Sr₂Y₄Sb₃N₂ [I4/mmm, #139] by r²SCAN+rVV10 => colour CIELAB (L*) 61, colour CIELAB (a*) 2, colour CIELAB (b*) -5, colour CIELAB (C*) 5
Mg₅Pt₂Ga₅ [C2/m, #12] by DFT-r2SCAN => colour CIELAB (L*) 86, colour CIELAB (a*) 0.00, colour CIELAB (b*) 2, colour CIELAB (C*) 2
Ta₃Cr₈Al [P3m1, #156] by DFT-r2SCAN => colour CIELAB (L*) 82, colour CIELAB (a*) -1, colour CIELAB (b*) -1, colour CIELAB (C*) 1
Ti₄AlC₂Se [P6̄m2, #187] by DFT-r2SCAN => colour CIELAB (L*) 73, colour CIELAB (a*) 0.00, colour CIELAB (b*) 4, colour CIELAB (C*) 4
Y₂CoAl₃ [R3̄m, #166] by DFT-r2SCAN => colour CIELAB (L*) 78, colour CIELAB (a*) 0.00, colour CIELAB (b*) 4, colour CIELAB (C*) 4
MgCuIn₂ [Cmcm, #63] by DFT-r2SCAN => colour CIELAB (L*) 88, colour CIELAB (a*) -1, colour CIELAB (b*) -4, colour CIELAB (C*) 4
Hf₄SnC₂S [P6̄m2, #187] by DFT-r2SCAN => colour CIELAB (L*) 75, colour CIELAB (a*) 4, colour CIELAB (b*) 4, colour CIELAB (C*) 6
La₄MgZn₂Ga [R3̄m, #166] by DFT-r2SCAN => colour CIELAB (L*) 83, colour CIELAB (a*) -5, colour CIELAB (b*) 5, colour CIELAB (C*) 7
Zr₂TcRu [Fm3̄m, #225] by DFT-r2SCAN => colour CIELAB (L*) 78, colour CIELAB (a*) 1, colour CIELAB (b*) -1, colour CIELAB (C*) 2
TaVB₄ [P6/mmm, #191] by DFT-r2SCAN => colour CIELAB (L*) 83, colour CIELAB (a*) 4, colour CIELAB (b*) 13, colour CIELAB (C*) 13
SrNiCuGe [R3m, #160] by DFT-r2SCAN => colour CIELAB (L*) 74, colour CIELAB (a*) 10, colour CIELAB (b*) 10, colour CIELAB (C*) 14
Y3Cu4As4O2 [I4/mmm] by DFT-r2SCAN => colour CIELAB (L*) 73, colour CIELAB (a*) -4, colour CIELAB (b*) 4, colour CIELAB (C*) 5
SrLaRh₄ [F4̄3m, #216] by DFT-r2SCAN => colour CIELAB (L*) 81, colour CIELAB (a*) 9, colour CIELAB (b*) 10, colour CIELAB (C*) 13
Mn2CoAl [P4mm] by DFT-r2SCAN => colour CIELAB (L*) 75, colour CIELAB (a*) 0.00, colour CIELAB (b*) 0.00, colour CIELAB (C*) 0.00
LaPtPO [P4/nmm, #129] by DFT-r2SCAN => colour CIELAB (L*) 56, colour CIELAB (a*) -8, colour CIELAB (b*) -22, colour CIELAB (C*) 24
LaIr₂SnGe [P4/nmm, #129] by DFT-r2SCAN => colour CIELAB (L*) 74, colour CIELAB (a*) 5, colour CIELAB (b*) 2, colour CIELAB (C*) 5